Simulation summary

| Compound | Case | Method | Remark | Result |
|---|---|---|---|---|
| bare Cu(100) surface | ordered monolayer of the sulfonic acid C12H26O3S (R-SO3H → RSO3* + ½ H2, R = dodecyl), molecular coverage 5.26 nm⁻², 2 per periodic cell | r²SCAN+rVV10 on rev-vdW-DF2 geometries | this kind of calculation missed its lab check; such changes were mostly too negative | ΔΦ -1.52 eV |
| α-cristobalite SiO2(101) surface with 4.9 single silanol groups per nm² | ordered monolayer of the silanetriol C12H12O3Si (O-H* + R-Si(OH)3 → O-Si(OH)2R* + H2O, R = biphenyl-4-yl), molecular coverage 4.9 nm⁻², 2 per periodic cell | BEEF-vdW on rev-vdW-DF2 geometries | this kind of calculation missed its lab check; such changes were mostly too negative; the silanes aren't cross-linked; includes a rearrangement of the surface | ΔΦ (vacuum level shift, no band bending) -0.71 eV |
| OH-covered (0001) face of α-Al2O3 bearing 15.3 bridging OH groups per square nanometre | ordered monolayer of the silanetriol C11H26O4Si (O-H* + R-Si(OH)3 → O-Si(OH)2R* + H2O, R = 11-hydroxyundecyl), molecular coverage 3.41 nm⁻², 2 per periodic cell | r²SCAN+rVV10 on rev-vdW-DF2 geometries | this kind of calculation missed its lab check; such changes were mostly too negative; the silanes aren't cross-linked | ΔΦ (vacuum level shift, no band bending) 1.82 eV |
| bare Au(111) surface | ordered monolayer of the alkyne C10H18 (R-C≡CH → RCC* + ½ H2, R = octyl), molecular coverage 3.92 nm⁻², 2 per periodic cell | optB88-vdW on rev-vdW-DF2 geometries | this kind of calculation missed its lab check; such changes were mostly too negative; noisy by about 0.05 eV; without the herringbone reconstruction | ΔΦ -1.87 eV |
| HfO2(-111) (monoclinic, clean surface) | ordered monolayer of the phosphonic acid C11H23O3P (R-PO(OH)2 → RPO3H* + H*, R = undec-10-enyl, H* on a surface anion), molecular coverage 2.29 nm⁻², 1 per periodic cell | rev-vdW-DF2 | this kind of calculation missed its lab check; such changes were mostly too negative; protons moved, so the layer isn't quite the equation's product | ΔΦ (vacuum level shift, no band bending) -1.13 eV |
| H-capped Si(111) (every first-layer Si bearing a single H) | ordered monolayer of the alkene C14H25F3 (Si-H* + R-CH=CH2 → Si-CH2CH2R*, R = 12,12,12-trifluorododecyl), molecular coverage 3.13 nm⁻², 2 per periodic cell | optB88-vdW on rev-vdW-DF2 geometries | this kind of calculation missed its lab check; such changes were mostly too negative | ΔΦ (vacuum level shift, no band bending) -0.10 eV |
| bare W(110) | ordered monolayer of the phosphonic acid C6H6F9O3P (R-PO(OH)2 → RPO3H* + ½ H2, R = 1H,1H,2H,2H-perfluorohexyl), 2.83 molecules per nm², 1 per cell | rev-vdW-DF2 | this kind of calculation missed its lab check; such changes were mostly too negative | ΔΦ -1.73 eV |
| bare Co(0001) surface | ordered monolayer of the alkyne C14H26 (R-C≡CH → RCC* + ½ H2, R = dodecyl), molecular coverage 3.81 nm⁻², 1 per periodic cell | r²SCAN+rVV10 on rev-vdW-DF2 geometries | this kind of calculation missed its lab check; such changes were mostly too negative | ΔΦ -1.24 eV |
| bare Mo(110) | ordered monolayer of the sulfonic acid C18H38O3S (R-SO3H → RSO3* + ½ H2, R = octadecyl), 4.77 molecules per nm², 1 per cell | BEEF-vdW on rev-vdW-DF2 geometries | this kind of calculation missed its lab check; such changes were mostly too negative | ΔΦ -2.89 eV |
| β-Si3N4(0001) (6.0 OH/nm², 6.0 NH/nm²) | ordered monolayer of the silanetriol C12H28O3Si (O-H* + R-Si(OH)3 → O-Si(OH)2R* + H2O, R = dodecyl), molecular coverage 2 nm⁻², 1 per periodic cell | r²SCAN+rVV10 on rev-vdW-DF2 geometries | this kind of calculation missed its lab check; such changes were mostly too negative; the silanes aren't cross-linked | ΔΦ (vacuum level shift, no band bending) -1.42 eV |
| bare Ag(111) surface | ordered monolayer of the thiol C4H10S (R-SH → RS* + ½ H2, R = butyl), molecular coverage 5.56 nm⁻², 2 per periodic cell | optB88-vdW on rev-vdW-DF2 geometries | this kind of calculation missed its lab check; without the metal adatoms that real thiolates bind; such changes were mostly too negative; noisy by about 0.05 eV | ΔΦ -0.91 eV |
| bare rutile TiO2(110) | ordered monolayer of the phosphonic acid C8H19O3P (R-PO(OH)2 → RPO3H* + H*, R = octyl, H* on a surface anion), molecular coverage 3.49 nm⁻², 2 per periodic cell | r²SCAN+rVV10 on rev-vdW-DF2 geometries | this kind of calculation missed its lab check; sensitive to the slab's thickness; such changes were mostly too negative; protons moved, so the layer isn't quite the equation's product | ΔΦ (vacuum level shift, no band bending) -1.49 eV |
| pristine Cu2O(111) | ordered monolayer of the thiol C7H8S (R-SH → RS* + H*, R = benzyl, H* on a surface anion), molecular coverage 3.23 nm⁻², 1 per periodic cell | rev-vdW-DF2 | this kind of calculation missed its lab check; such changes were mostly too negative; a non-stoichiometric surface may be more stable; includes a rearrangement of the surface | ΔΦ (vacuum level shift, no band bending) -1.24 eV |
| ZrO2(-111) (monoclinic, clean surface) | ordered monolayer of the thiol C11H24S (R-SH → RS* + H*, R = undecyl, H* on a surface anion), molecular coverage 2.25 nm⁻², 1 per periodic cell | optB88-vdW on rev-vdW-DF2 geometries | this kind of calculation missed its lab check; such changes were mostly too negative | ΔΦ (vacuum level shift, no band bending) -0.70 eV |
| WO3(001) (monoclinic, clean surface) | ordered monolayer of the sulfonic acid C8H18O3S (R-SO3H → RSO3* + H*, R = octyl, H* on a surface anion), molecular coverage 3.69 nm⁻², 2 per periodic cell | BEEF-vdW on rev-vdW-DF2 geometries | this kind of calculation missed its lab check; such changes were mostly too negative | ΔΦ (vacuum level shift, no band bending) -0.27 eV |
| bare TiN(100) | ordered monolayer of the thiol C6H6S (R-SH → RS* + ½ H2, R = phenyl), 3.2 molecules per nm², 2 per cell | rev-vdW-DF2 | this kind of calculation missed its lab check; such changes were mostly too negative | ΔΦ 1.00 eV |
| bare Ru(0001) surface | ordered monolayer of the amine C12H27N (R-NH2 → RNH2*, R = dodecyl), molecular coverage 5.29 nm⁻², 1 per periodic cell | rev-vdW-DF2 | this kind of calculation missed its lab check; such changes were mostly too negative | ΔΦ -3.20 eV |
| bare Pt(111) surface | ordered monolayer of the thiol C6H6S (R-SH → RS* + ½ H2, R = phenyl), molecular coverage 4.28 nm⁻², 2 per periodic cell | rev-vdW-DF2 | this kind of calculation missed its lab check; such changes were mostly too negative | ΔΦ -2.23 eV |
| bare Ta(110) surface | ordered monolayer of the phosphonic acid C10H6F17O3P (R-PO(OH)2 → RPO3H* + ½ H2, R = 1H,1H,2H,2H-perfluorodecyl), molecular coverage 2.61 nm⁻², 1 per periodic cell | BEEF-vdW on rev-vdW-DF2 geometries | this kind of calculation missed its lab check; such changes were mostly too negative | ΔΦ -0.93 eV |